Computed values

CuCoTe4 (No. 14)
functional: GGA-PBEsol
lattice constant a: 6.408 Å
lattice constant b: 6.324 Å
lattice constant c: 6.319 Å
density: 8.211 g/cm³
mean distance to the nearest neighbour: 2.554 Å
β of the conventional cell: 91.72 °